Relaxed structures from a DFT study of Cu substituting for Ir at the coincidence interface of IrAl(110) with Ta-terminated WC-type TaN(0001)

They can include metastable forms and reference structures, such as a clean host or a free molecule. Learned potentials proposed many of the starting structures, and made any amorphous part.

A periodic cell (Al54CuIr53N48Ta64), relaxed in r2SCAN with the first 50 atoms held:
220
Lattice="8.9807 4.2335 0 -8.9807 8.4671 0 -0.5475 1.3397 24.128" pbc="T T T"
Ir -3.8 4.729 0.184
Ir -0.781 4.679 0.174
Ir 2.305 4.663 0.249
Al 0.721 6.828 0.224
Al 3.76 6.801 0.234
Al -5.242 6.853 0.241
Al -2.272 6.851 0.223
Ir -0.743 9.007 0.238
Ir 2.211 8.989 0.209
Al -2.178 2.548 0.258
Al 0.869 2.566 0.292
Al 3.873 2.607 0.28
Ir 5.349 4.683 0.311
Ir 8.356 4.711 0.299
Ir -6.637 8.971 0.268
Ir -3.69 8.994 0.253
Al -2.155 11.092 0.263
Al 0.787 11.089 0.253
N 6.431 4.882 20.532
N 3.621 5.139 20.525
N 0.834 5.423 20.512
N -1.95 5.707 20.502
N -4.744 5.977 20.511
N 5.324 7.54 20.527
N 2.542 7.819 20.501
N -0.244 8.087 20.492
N -3.048 8.346 20.498
N -5.87 8.606 20.514
N 1.433 10.465 20.53
N -1.383 10.711 20.544
N 0.279 13.097 20.529
N 1.943 2.751 20.558
N -0.867 3.027 20.556
N -4.211 10.957 20.553
Ta -1.684 7.385 21.946
Ta 0.398 1.987 22.042
Ta 4.907 4.146 22.007
Ta 2.093 4.402 21.99
Ta -0.686 4.708 21.983
Ta -3.432 4.993 21.979
Ta 6.559 6.486 22.028
Ta 3.816 6.78 21.996
Ta 1.089 7.094 21.966
Ta -4.498 7.653 21.966
Ta -7.346 7.911 21.991
Ta 2.78 9.493 21.986
Ta -0.026 9.739 22.005
Ta -2.857 9.975 22.02
Ta -5.717 10.211 22.03
Ta -1.227 12.38 22.002
Al -2.216 4.718 2.304
Al 0.789 4.721 2.308
Al 3.773 8.957 2.325
Ir -0.684 2.604 2.408
Ir 2.322 2.599 2.437
Al 3.803 4.726 2.356
Al 6.811 4.73 2.398
Ir -0.714 6.843 2.369
Ir 2.281 6.844 2.369
Ir 5.286 6.843 2.387
Ir -6.68 6.862 2.425
Ir -3.699 6.855 2.393
Al -8.155 8.966 2.412
Al -5.166 8.97 2.402
Al -2.187 8.971 2.379
Al 0.79 8.966 2.351
Ir -3.664 11.076 2.459
Ir -0.68 11.09 2.453
Al -2.179 2.63 4.494
Al 0.819 2.632 4.513
Al 3.816 2.631 4.532
Ir -3.676 4.746 4.478
Ir -0.682 4.744 4.478
Ir 2.311 4.748 4.491
Ir 5.306 4.749 4.523
Ir 8.304 4.752 4.543
Al -5.175 6.864 4.512
Al -2.179 6.861 4.485
Al 0.814 6.861 4.472
Al 3.807 6.863 4.478
Ir -6.664 8.982 4.548
Ir -3.67 8.977 4.533
Ir -0.677 8.977 4.511
Ir 2.313 8.98 4.493
Al -2.171 11.099 4.542
Al 0.818 11.1 4.535
Ir -0.668 2.642 6.625
Ir 2.319 2.649 6.641
Al -2.155 4.763 6.589
Al 0.83 4.765 6.6
Al 3.815 4.766 6.622
Al 6.806 4.761 6.647
Ir -6.656 6.883 6.642
Ir -3.654 6.882 6.602
Ir -0.656 6.885 6.588
Ir 2.332 6.886 6.591
Ir 5.321 6.878 6.602
Al -2.159 9.001 6.632
Al 0.843 9.004 6.62
Al 3.832 9.001 6.601
Al -8.156 8.993 6.666
Al -5.165 8.996 6.655
Ir -3.673 11.116 6.651
Ir -0.673 11.116 6.654
Ir -3.619 4.785 8.668
Ir -0.64 4.793 8.684
Ir 2.33 4.802 8.711
Ir 5.304 4.79 8.744
Al -2.107 6.902 8.717
Al 0.876 6.917 8.723
Al 3.846 6.917 8.739
Ir -3.645 9.011 8.729
Ir -0.636 9.015 8.713
Ir 2.368 9.049 8.721
Al -2.156 2.671 8.76
Al 0.822 2.656 8.789
Al 3.796 2.654 8.81
Ir 8.292 4.775 8.764
Al -5.112 6.899 8.771
Ir -6.656 8.981 8.784
Al -2.197 11.127 8.819
Al 0.827 11.137 8.843
Ir -3.509 6.914 10.806
Ir -0.531 6.945 10.845
Al -2.081 8.991 10.843
Al 0.941 9.095 10.85
Ir -0.699 2.745 10.901
Ir 2.248 2.728 10.924
Al -2.095 4.842 10.864
Al 0.839 4.835 10.874
Al 3.772 4.841 10.889
Al 6.74 4.826 10.904
Cu -6.494 6.881 10.885
Ir 2.4 6.993 10.875
Ir 5.334 6.988 10.88
Al -8.2 9.017 10.894
Al -5.125 8.986 10.88
Al 3.954 9.089 10.854
Ir -0.764 11.132 10.926
Ir -3.772 11.152 10.948
Ta 0.517 2.046 13.249
Ta -3.518 4.924 13.242
Ta 6.679 6.523 13.241
Ta 3.833 6.751 13.228
Ta 0.964 6.993 13.212
Ta -1.876 7.242 13.207
Ta -4.661 7.515 13.212
Ta 2.609 9.384 13.245
Ta 5.025 4.185 13.292
Ta 2.196 4.443 13.273
Ta -0.658 4.69 13.257
Ta -7.405 7.814 13.268
Ta -0.159 9.684 13.271
Ta -2.919 9.988 13.254
Ta -5.676 10.242 13.255
Ta -1.161 12.382 13.294
N 1.978 2.771 14.723
N -0.832 3.021 14.714
N 3.661 5.142 14.747
N 0.834 5.399 14.732
N -1.997 5.652 14.718
N -4.814 5.907 14.713
N 5.325 7.499 14.703
N 2.497 7.75 14.698
N -0.322 8.021 14.692
N -3.121 8.302 14.694
N -5.908 8.577 14.72
N 1.362 10.406 14.733
N -1.418 10.707 14.739
N -4.208 10.977 14.734
N 6.473 4.888 14.758
N -8.69 8.853 14.752
Ta -1.795 7.334 16.145
Ta 0.47 2.052 16.176
Ta 4.961 4.168 16.186
Ta 2.151 4.43 16.174
Ta -0.663 4.691 16.161
Ta -3.476 4.951 16.152
Ta 6.643 6.548 16.172
Ta 3.83 6.807 16.162
Ta 1.017 7.068 16.152
Ta -4.597 7.6 16.151
Ta -7.395 7.868 16.172
Ta 2.698 9.448 16.156
Ta -0.108 9.714 16.167
Ta -2.909 9.984 16.168
Ta -5.709 10.252 16.172
Ta -1.216 12.371 16.19
N 1.96 2.761 17.635
N -0.848 3.026 17.631
N 6.451 4.881 17.642
N 3.643 5.142 17.634
N 0.834 5.405 17.62
N -1.973 5.67 17.609
N -4.777 5.937 17.609
N 5.326 7.524 17.622
N 2.521 7.788 17.612
N -0.285 8.054 17.606
N -3.092 8.32 17.607
N -5.897 8.584 17.621
N -8.701 8.851 17.637
N 1.4 10.437 17.619
N -1.408 10.702 17.629
N -4.214 10.964 17.634
Ta 0.461 2.056 19.097
Ta 4.951 4.169 19.097
Ta 2.144 4.432 19.086
Ta -0.658 4.7 19.076
Ta -3.459 4.97 19.07
Ta 6.635 6.554 19.091
Ta 3.833 6.82 19.077
Ta 1.034 7.088 19.062
Ta -1.767 7.356 19.055
Ta -4.573 7.621 19.066
Ta -7.384 7.883 19.086
Ta 2.721 9.473 19.071
Ta -0.083 9.738 19.078
Ta -2.893 9.998 19.085
Ta -5.706 10.259 19.092
Ta -1.217 12.377 19.097

A slab (Al54CuIr53N48Ta64), relaxed in r2SCAN with the first 50 atoms held:
220
Lattice="8.9807 4.2335 0 -8.9807 8.4671 0 0 0 34.85" pbc="T T F"
N -1.95 5.707 13.745
N 2.542 7.819 13.743
N -0.244 8.087 13.735
N -3.048 8.346 13.741
N 0.279 0.396 13.771
N 4.77 2.49 13.796
N 1.943 2.751 13.801
N -0.867 3.027 13.798
N 6.431 4.882 13.774
N 3.621 5.139 13.768
N 0.834 5.423 13.755
N -4.744 5.977 13.754
N 5.324 7.54 13.77
N -5.87 8.606 13.757
N 1.433 10.465 13.773
N -1.383 10.711 13.787
Ta 7.754 3.913 15.245
Ta 4.907 4.146 15.25
Ta 2.093 4.402 15.232
Ta -0.686 4.708 15.226
Ta -3.432 4.993 15.222
Ta 3.816 6.78 15.239
Ta 1.089 7.094 15.209
Ta -1.684 7.385 15.189
Ta -4.498 7.653 15.209
Ta -7.346 7.911 15.234
Ta 2.78 9.493 15.228
Ta -0.026 9.739 15.248
Ta 3.264 1.744 15.273
Ta 0.398 1.987 15.285
Ta 6.559 6.486 15.271
Ta -2.857 9.975 15.262
Ir -1.328 6.019 17.545
Ir 1.797 1.844 17.639
Al -2.725 3.888 17.629
Al 6.279 3.965 17.634
Ir 1.757 6.003 17.62
Ir -4.348 6.069 17.555
Al 3.213 8.14 17.605
Al -5.789 8.193 17.612
Al -2.82 8.19 17.594
Al 0.174 8.168 17.595
Ir -4.238 10.334 17.624
Ir -1.291 10.347 17.609
Ir 1.663 10.329 17.58
Al 0.239 12.428 17.623
Ir -1.173 1.817 17.67
Al 0.322 3.906 17.663
Al 3.326 3.947 17.651
Ir 4.801 6.023 17.682
Cu -3.101 8.38 4.527
Ta 3.281 1.804 6.5
Ta 0.474 2.071 6.507
Ta -2.333 2.339 6.508
Ta 7.768 3.927 6.511
Ta 4.962 4.192 6.513
Ta 2.159 4.447 6.508
Ta -0.644 4.714 6.507
Ta -3.453 4.986 6.493
Ta 3.847 6.835 6.502
Ta 1.041 7.094 6.5
Ta -1.753 7.348 6.493
Ta -4.602 7.616 6.498
Ta -7.393 7.888 6.508
Ta 2.715 9.48 6.504
Ta -0.093 9.742 6.495
Ta -2.893 10.036 6.506
N 0.283 0.4 7.985
N 4.769 2.523 7.986
N 1.969 2.775 7.98
N -0.838 3.04 7.984
N 6.457 4.898 7.987
N 3.651 5.16 7.984
N 0.848 5.421 7.98
N -1.957 5.681 7.976
N -4.771 5.947 7.976
N 5.337 7.543 7.977
N 2.533 7.805 7.977
N -0.267 8.072 7.974
N -3.082 8.338 7.964
N -5.898 8.603 7.98
N 1.404 10.452 7.976
N -1.394 10.726 7.983
Ta 3.28 1.801 9.415
Ta 0.473 2.064 9.418
Ta -2.333 2.329 9.416
Ta 7.77 3.918 9.418
Ta 4.963 4.181 9.419
Ta 2.157 4.444 9.414
Ta -0.648 4.708 9.411
Ta -3.453 4.975 9.405
Ta 3.843 6.827 9.409
Ta 1.038 7.092 9.405
Ta -1.769 7.359 9.398
Ta -4.575 7.624 9.403
Ta -7.384 7.888 9.413
Ta 2.722 9.475 9.407
Ta -0.085 9.741 9.407
Ta -2.892 10.005 9.41
N 0.283 0.394 10.877
N 4.774 2.51 10.875
N 1.964 2.772 10.877
N -0.843 3.036 10.876
N 6.455 4.89 10.88
N 3.648 5.153 10.874
N 0.844 5.419 10.867
N -1.959 5.687 10.86
N -4.762 5.955 10.86
N 5.335 7.537 10.87
N 2.534 7.804 10.862
N -0.27 8.073 10.856
N -3.077 8.337 10.857
N -5.887 8.599 10.867
N 1.412 10.454 10.866
N -1.396 10.717 10.871
Ta 3.279 1.799 12.335
Ta 0.465 2.061 12.34
Ta -2.342 2.326 12.334
Ta 7.767 3.916 12.337
Ta 4.955 4.175 12.337
Ta 2.148 4.438 12.329
Ta -0.653 4.707 12.321
Ta -3.453 4.978 12.316
Ta 3.838 6.826 12.322
Ta 1.04 7.096 12.309
Ta -1.76 7.364 12.302
Ta -4.567 7.629 12.312
Ta -7.38 7.891 12.328
Ta 2.728 9.482 12.317
Ta -0.077 9.747 12.321
Ta -2.888 10.007 12.327
Al -5.767 6.04 19.701
Al -2.775 6.038 19.681
Al 0.228 6.042 19.685
Al 3.242 6.047 19.728
Ir -1.276 8.159 19.738
Ir 1.719 8.16 19.737
Ir 4.726 8.166 19.75
Al -2.746 10.281 19.75
Al 0.231 10.278 19.726
Al 0.268 1.814 19.78
Al 3.255 1.815 19.771
Ir -1.244 3.924 19.769
Ir 1.762 3.918 19.796
Ir 4.756 3.919 19.813
Ir 7.741 3.935 19.812
Al 6.252 6.048 19.764
Ir -7.239 8.174 19.788
Ir -4.259 8.169 19.76
Ir -4.252 6.046 21.846
Ir -1.26 6.046 21.839
Ir 1.738 6.049 21.848
Ir -1.249 1.816 21.886
Ir 1.75 1.81 21.891
Al -2.752 3.933 21.865
Al 0.247 3.933 21.879
Al 3.246 3.931 21.891
Al 6.238 3.927 21.895
Ir 4.735 6.051 21.857
Al -5.739 8.156 21.895
Al -2.758 8.155 21.881
Al 0.23 8.157 21.865
Al 3.231 8.162 21.854
Ir -4.24 10.269 21.887
Ir -1.253 10.27 21.868
Ir 1.74 10.273 21.852
Al 0.256 12.392 21.901
Al 0.243 1.809 24.003
Al 3.246 1.802 24.014
Ir -1.254 3.935 23.963
Ir 1.743 3.928 23.97
Ir 4.735 3.936 23.972
Ir 7.724 3.921 23.977
Al -5.737 6.047 23.992
Al -2.755 6.048 23.986
Al 0.245 6.048 23.978
Al 3.238 6.047 23.988
Al 6.227 6.048 23.999
Ir -7.234 8.155 23.988
Ir -4.246 8.155 23.989
Ir -1.257 8.157 23.972
Ir 1.745 8.164 23.954
Ir 4.734 8.155 23.952
Al -2.753 10.266 24.009
Al 0.245 10.273 23.985
Ir -1.258 1.812 26.042
Ir 1.738 1.8 26.042
Ir 1.746 6.045 26.033
Ir -1.249 6.053 26.028
Ir -1.248 10.263 26.04
Ir 1.739 10.284 26.035
Al -2.755 3.934 26.128
Al 0.243 3.929 26.13
Al 3.241 3.924 26.137
Al 6.218 3.922 26.141
Ir 4.733 6.045 26.059
Ir -4.245 6.083 26.055
Al 0.262 8.161 26.116
Al 3.252 8.166 26.127
Ir -4.246 10.232 26.07
Al 0.228 12.39 26.129
Al -5.676 8.157 26.304
Al -2.813 8.157 26.297
Ir -1.251 3.917 28.111
Ir 1.735 3.939 28.114
Ir 4.72 3.859 28.129
Ir 7.7 3.944 28.12
Ir -4.233 3.994 28.122
Ir 1.771 8.141 28.111
Ir -7.317 8.162 28.127
Ir -1.173 8.154 28.121
Al 3.164 1.795 28.27
Al 0.27 6.026 28.343
Al 3.268 6.043 28.34
Al 6.199 6.045 28.343
Al -5.808 6.057 28.263
Al -2.678 6.059 28.257
Al -2.679 10.26 28.269
Al 0.218 1.828 28.352
Al 0.246 10.274 28.365

A slab (Al54CuIr53N48Ta64), relaxed in r2SCAN with the first 50 atoms held:
220
Lattice="8.9807 4.2335 0 -8.9807 8.4671 0 0 0 34.85" pbc="T T F"
N -1.95 5.707 13.745
N 2.542 7.819 13.743
N -0.244 8.087 13.735
N -3.048 8.346 13.741
N 0.279 0.396 13.771
N 4.77 2.49 13.796
N 1.943 2.751 13.801
N -0.867 3.027 13.798
N 6.431 4.882 13.774
N 3.621 5.139 13.768
N 0.834 5.423 13.755
N -4.744 5.977 13.754
N 5.324 7.54 13.77
N -5.87 8.606 13.757
N 1.433 10.465 13.773
N -1.383 10.711 13.787
Ta 7.754 3.913 15.245
Ta 4.907 4.146 15.25
Ta 2.093 4.402 15.232
Ta -0.686 4.708 15.226
Ta -3.432 4.993 15.222
Ta 3.816 6.78 15.239
Ta 1.089 7.094 15.209
Ta -1.684 7.385 15.189
Ta -4.498 7.653 15.209
Ta -7.346 7.911 15.234
Ta 2.78 9.493 15.228
Ta -0.026 9.739 15.248
Ta 3.264 1.744 15.273
Ta 0.398 1.987 15.285
Ta 6.559 6.486 15.271
Ta -2.857 9.975 15.262
Ir -1.328 6.019 17.545
Ir 1.797 1.844 17.639
Al -2.725 3.888 17.629
Al 6.279 3.965 17.634
Ir 1.757 6.003 17.62
Ir -4.348 6.069 17.555
Al 3.213 8.14 17.605
Al -5.789 8.193 17.612
Al -2.82 8.19 17.594
Al 0.174 8.168 17.595
Ir -4.238 10.334 17.624
Ir -1.291 10.347 17.609
Ir 1.663 10.329 17.58
Al 0.239 12.428 17.623
Ir -1.173 1.817 17.67
Al 0.322 3.906 17.663
Al 3.326 3.947 17.651
Ir 4.801 6.023 17.682
Cu 5.177 5.8 4.51
Ta 3.282 1.805 6.51
Ta 0.471 2.07 6.513
Ta -2.322 2.342 6.498
Ta 7.776 3.92 6.5
Ta 4.96 4.169 6.502
Ta 2.147 4.446 6.5
Ta -0.651 4.711 6.508
Ta -3.457 4.99 6.498
Ta 3.831 6.841 6.495
Ta 1.034 7.099 6.503
Ta -1.77 7.365 6.496
Ta -4.578 7.633 6.503
Ta -7.382 7.891 6.504
Ta 2.716 9.478 6.504
Ta -0.086 9.744 6.504
Ta -2.895 10.013 6.508
N 0.285 0.396 7.981
N 4.772 2.504 7.987
N 1.965 2.776 7.984
N -0.831 3.047 7.987
N 6.46 4.893 7.978
N 3.647 5.157 7.977
N 0.845 5.423 7.977
N -1.961 5.692 7.974
N -4.766 5.957 7.974
N 5.336 7.546 7.976
N 2.523 7.812 7.979
N -0.276 8.072 7.975
N -3.082 8.338 7.976
N -5.889 8.602 7.981
N 1.408 10.454 7.979
N -1.397 10.718 7.979
Ta 3.28 1.8 9.418
Ta 0.473 2.064 9.42
Ta -2.333 2.328 9.412
Ta 7.77 3.918 9.414
Ta 4.963 4.18 9.413
Ta 2.158 4.445 9.412
Ta -0.648 4.71 9.411
Ta -3.454 4.975 9.406
Ta 3.842 6.827 9.406
Ta 1.037 7.092 9.405
Ta -1.768 7.359 9.402
Ta -4.575 7.624 9.406
Ta -7.383 7.887 9.412
Ta 2.722 9.476 9.407
Ta -0.085 9.742 9.409
Ta -2.892 10.005 9.413
N 0.283 0.393 10.876
N 4.774 2.511 10.876
N 1.964 2.772 10.878
N -0.843 3.036 10.876
N 6.455 4.889 10.876
N 3.649 5.153 10.872
N 0.844 5.419 10.866
N -1.959 5.687 10.861
N -4.762 5.955 10.861
N 5.335 7.536 10.867
N 2.534 7.805 10.862
N -0.27 8.073 10.857
N -3.077 8.337 10.86
N -5.888 8.599 10.868
N 1.412 10.455 10.866
N -1.396 10.717 10.871
Ta 3.279 1.799 12.336
Ta 0.464 2.061 12.34
Ta -2.342 2.325 12.333
Ta 7.766 3.917 12.336
Ta 4.955 4.175 12.335
Ta 2.148 4.439 12.328
Ta -0.653 4.707 12.321
Ta -3.453 4.978 12.316
Ta 3.839 6.826 12.32
Ta 1.041 7.096 12.309
Ta -1.759 7.364 12.304
Ta -4.567 7.629 12.314
Ta -7.38 7.891 12.329
Ta 2.728 9.482 12.317
Ta -0.077 9.747 12.322
Ta -2.888 10.007 12.329
Al -5.768 6.04 19.701
Al -2.775 6.038 19.682
Al 0.228 6.042 19.685
Al 3.241 6.047 19.727
Ir -1.276 8.159 19.738
Ir 1.719 8.16 19.737
Ir 4.726 8.166 19.75
Al -2.746 10.28 19.75
Al 0.231 10.278 19.726
Al 0.268 1.814 19.78
Al 3.256 1.814 19.771
Ir -1.244 3.924 19.769
Ir 1.762 3.918 19.796
Ir 4.756 3.919 19.813
Ir 7.742 3.935 19.812
Al 6.252 6.047 19.764
Ir -7.239 8.174 19.788
Ir -4.259 8.168 19.76
Ir -4.252 6.045 21.847
Ir -1.26 6.045 21.839
Ir 1.738 6.048 21.848
Ir -1.249 1.815 21.886
Ir 1.75 1.81 21.891
Al -2.752 3.932 21.864
Al 0.247 3.933 21.879
Al 3.246 3.93 21.891
Al 6.238 3.927 21.895
Ir 4.735 6.05 21.856
Al -5.739 8.156 21.895
Al -2.758 8.154 21.881
Al 0.23 8.156 21.865
Al 3.231 8.161 21.854
Ir -4.24 10.268 21.888
Ir -1.253 10.269 21.869
Ir 1.739 10.272 21.853
Al 0.256 12.391 21.902
Al 0.243 1.808 24.003
Al 3.246 1.802 24.014
Ir -1.254 3.934 23.962
Ir 1.743 3.927 23.969
Ir 4.735 3.935 23.972
Ir 7.724 3.92 23.977
Al -5.737 6.046 23.993
Al -2.755 6.048 23.987
Al 0.245 6.047 23.978
Al 3.238 6.046 23.988
Al 6.227 6.047 23.999
Ir -7.234 8.155 23.988
Ir -4.246 8.155 23.99
Ir -1.258 8.156 23.973
Ir 1.745 8.163 23.954
Ir 4.734 8.154 23.952
Al -2.753 10.266 24.01
Al 0.245 10.272 23.986
Ir -1.258 1.811 26.042
Ir 1.738 1.8 26.043
Ir 1.745 6.044 26.033
Ir -1.249 6.052 26.028
Ir -1.249 10.263 26.041
Ir 1.739 10.284 26.036
Al -2.755 3.933 26.128
Al 0.243 3.928 26.13
Al 3.241 3.923 26.137
Al 6.218 3.921 26.141
Ir 4.733 6.045 26.059
Ir -4.245 6.082 26.055
Al 0.262 8.16 26.117
Al 3.252 8.165 26.127
Ir -4.246 10.231 26.07
Al 0.228 12.389 26.129
Al -5.676 8.155 26.303
Al -2.813 8.156 26.297
Ir -1.251 3.915 28.111
Ir 1.735 3.938 28.114
Ir 4.72 3.858 28.128
Ir 7.7 3.944 28.12
Ir -4.232 3.992 28.121
Ir 1.771 8.14 28.111
Ir -7.318 8.161 28.127
Ir -1.172 8.153 28.12
Al 3.163 1.794 28.27
Al 0.27 6.025 28.344
Al 3.268 6.041 28.341
Al 6.198 6.045 28.343
Al -5.809 6.056 28.263
Al -2.676 6.058 28.258
Al -2.679 10.26 28.27
Al 0.217 1.828 28.353
Al 0.246 10.274 28.366

A slab (Al54CuIr53N48Ta64), relaxed in r2SCAN with the first 50 atoms held:
220
Lattice="8.9807 4.2335 0 -8.9807 8.4671 0 0 0 34.85" pbc="T T F"
N -1.95 5.707 13.745
N 2.542 7.819 13.743
N -0.244 8.087 13.735
N -3.048 8.346 13.741
N 0.279 0.396 13.771
N 4.77 2.49 13.796
N 1.943 2.751 13.801
N -0.867 3.027 13.798
N 6.431 4.882 13.774
N 3.621 5.139 13.768
N 0.834 5.423 13.755
N -4.744 5.977 13.754
N 5.324 7.54 13.77
N -5.87 8.606 13.757
N 1.433 10.465 13.773
N -1.383 10.711 13.787
Ta 7.754 3.913 15.245
Ta 4.907 4.146 15.25
Ta 2.093 4.402 15.232
Ta -0.686 4.708 15.226
Ta -3.432 4.993 15.222
Ta 3.816 6.78 15.239
Ta 1.089 7.094 15.209
Ta -1.684 7.385 15.189
Ta -4.498 7.653 15.209
Ta -7.346 7.911 15.234
Ta 2.78 9.493 15.228
Ta -0.026 9.739 15.248
Ta 3.264 1.744 15.273
Ta 0.398 1.987 15.285
Ta 6.559 6.486 15.271
Ta -2.857 9.975 15.262
Ir -1.328 6.019 17.545
Ir 1.797 1.844 17.639
Al -2.725 3.888 17.629
Al 6.279 3.965 17.634
Ir 1.757 6.003 17.62
Ir -4.348 6.069 17.555
Al 3.213 8.14 17.605
Al -5.789 8.193 17.612
Al -2.82 8.19 17.594
Al 0.174 8.168 17.595
Ir -4.238 10.334 17.624
Ir -1.291 10.347 17.609
Ir 1.663 10.329 17.58
Al 0.239 12.428 17.623
Ir -1.173 1.817 17.67
Al 0.322 3.906 17.663
Al 3.326 3.947 17.651
Ir 4.801 6.023 17.682
Ta 3.279 1.808 6.509
Ta 0.472 2.071 6.51
Ta -2.334 2.334 6.508
Ta 7.769 3.925 6.509
Ta 4.963 4.188 6.51
Ta 2.157 4.451 6.507
Ta -0.649 4.716 6.504
Ta -3.456 4.981 6.502
Ta 3.841 6.833 6.505
Ta 1.035 7.098 6.501
Ta -1.772 7.364 6.5
Ta -4.579 7.629 6.502
Ta -7.386 7.894 6.506
Ta 2.719 9.481 6.502
Ta -0.088 9.747 6.503
Ta -2.895 10.011 6.506
N 0.283 0.398 7.984
N 4.774 2.515 7.984
N 1.967 2.778 7.985
N -0.839 3.042 7.984
N 6.457 4.895 7.985
N 3.651 5.159 7.983
N 0.846 5.423 7.979
N -1.96 5.689 7.976
N -4.766 5.955 7.976
N 5.336 7.54 7.98
N 2.531 7.806 7.976
N -0.275 8.072 7.974
N -3.082 8.338 7.976
N -5.89 8.602 7.98
N 1.408 10.454 7.978
N -1.399 10.719 7.981
Ta 3.28 1.801 9.415
Ta 0.473 2.064 9.418
Ta -2.334 2.328 9.415
Ta 7.771 3.918 9.416
Ta 4.963 4.18 9.416
Ta 2.157 4.444 9.413
Ta -0.648 4.709 9.408
Ta -3.453 4.975 9.405
Ta 3.842 6.826 9.409
Ta 1.038 7.092 9.403
Ta -1.768 7.358 9.401
Ta -4.575 7.624 9.405
Ta -7.383 7.888 9.412
Ta 2.722 9.475 9.405
Ta -0.084 9.741 9.408
Ta -2.892 10.005 9.411
N 0.283 0.394 10.876
N 4.774 2.51 10.875
N 1.964 2.772 10.877
N -0.843 3.036 10.876
N 6.455 4.889 10.878
N 3.649 5.152 10.874
N 0.844 5.419 10.866
N -1.959 5.687 10.861
N -4.762 5.955 10.861
N 5.335 7.536 10.869
N 2.534 7.805 10.861
N -0.269 8.073 10.857
N -3.077 8.337 10.859
N -5.888 8.599 10.867
N 1.413 10.454 10.865
N -1.396 10.717 10.87
Ta 3.279 1.799 12.335
Ta 0.464 2.061 12.34
Ta -2.342 2.325 12.334
Ta 7.767 3.916 12.336
Ta 4.955 4.175 12.337
Ta 2.148 4.439 12.328
Ta -0.653 4.707 12.321
Ta -3.453 4.978 12.316
Ta 3.838 6.826 12.322
Ta 1.041 7.096 12.309
Ta -1.759 7.364 12.303
Ta -4.567 7.629 12.313
Ta -7.38 7.892 12.328
Ta 2.728 9.482 12.316
Ta -0.077 9.747 12.321
Ta -2.888 10.007 12.328
Al -5.768 6.038 19.7
Al -2.775 6.036 19.681
Al 0.229 6.041 19.685
Al 3.242 6.046 19.73
Ir -1.275 8.158 19.736
Ir 1.72 8.159 19.737
Al -2.745 10.282 19.749
Al 0.231 10.278 19.724
Al 0.267 1.815 19.78
Al 3.255 1.816 19.77
Ir -1.245 3.924 19.772
Ir 1.762 3.918 19.798
Ir 4.756 3.921 19.817
Ir 7.74 3.936 19.812
Al 6.251 6.048 19.767
Ir -7.24 8.174 19.785
Ir -4.259 8.168 19.756
Ir 4.725 8.164 19.753
Ir -4.253 6.045 21.846
Ir -1.258 6.045 21.841
Ir -1.249 1.817 21.89
Ir 1.749 1.809 21.893
Al -2.753 3.933 21.868
Al 0.247 3.933 21.882
Al 3.247 3.929 21.895
Al 6.24 3.926 21.9
Ir 1.738 6.047 21.852
Ir 4.735 6.05 21.869
Al -5.742 8.156 21.88
Al -2.755 8.153 21.866
Al 0.237 8.155 21.856
Al 3.229 8.161 21.859
Ir -4.24 10.268 21.887
Ir -1.252 10.267 21.869
Ir 1.738 10.274 21.854
Al 0.248 12.392 21.893
Al 0.246 1.811 24.01
Al 3.248 1.809 24.014
Ir -1.255 3.933 23.969
Ir 1.744 3.928 23.976
Ir 4.739 3.927 23.981
Ir 7.732 3.921 23.983
Al -5.74 6.038 23.992
Al -2.756 6.041 23.986
Al 0.243 6.044 23.985
Al 3.235 6.047 23.995
Al 6.23 6.046 24.006
Ir -7.237 8.155 23.976
Ir -4.246 8.154 23.972
Ir -1.254 8.156 23.962
Ir 1.737 8.162 23.96
Ir 4.731 8.162 23.962
Al -2.75 10.273 24.009
Al 0.245 10.272 23.994
Ir -1.259 6.043 26.042
Ir 1.737 6.046 26.041
Ir 1.741 10.273 26.049
Ir -1.25 1.809 26.051
Ir 1.749 1.808 26.056
Al -2.759 3.926 26.137
Al 0.243 3.928 26.136
Al 3.246 3.929 26.146
Ir 4.733 6.044 26.054
Ir -4.249 6.084 26.067
Al -5.746 8.155 26.149
Al -2.744 8.156 26.143
Al 0.228 8.155 26.137
Al 3.238 8.159 26.136
Ir -4.241 10.228 26.081
Ir -1.25 10.273 26.054
Al 0.262 12.393 26.149
Al 6.231 3.926 26.15
Ir -1.251 3.911 28.119
Ir 1.736 3.943 28.122
Ir 4.74 3.901 28.132
Ir 7.757 3.943 28.125
Ir 1.715 8.141 28.116
Ir -7.184 8.159 28.146
Ir -1.306 8.156 28.14
Ir 4.728 8.184 28.124
Cu -4.243 8.158 28.165
Al 3.201 1.844 28.33
Al -5.788 6.007 28.32
Al -2.713 6.008 28.319
Al 0.232 6.035 28.347
Al 3.249 6.043 28.349
Al -2.7 10.31 28.328
Al 0.255 1.818 28.356
Al 6.217 6.044 28.352
Al 0.246 10.274 28.351
